Simulation summary

Compound  System  Functional  Remark  Result
GaN(10-10), with one F on each top Ga and one H on each top N  surface F atom (bonded to Ga; accepting an H bond from N; level with the surface's top heavy atom; one of 6 alike)  r2SCAN+rVV10  -  bond length F-Ga 1.77 Å; hydrogen-bond length from H to its acceptor (accepted from N) 2.19 Å
bare amorphous InGaZnO4  F atom (bonded to Ga and Zn of the surface) of reacted F2 (split into F (on Ga and Zn) and F (on Zn)), coverage 0.86 per nm²  r2SCAN+rVV10  one small patch, and a learned potential made the glass; other products may be lower  bond length F-Ga (to the surface) 1.87 Å; bond length F-Zn (to the surface) 2.05 Å; height above the adsorbate-free surface's top heavy atom -1.4 Å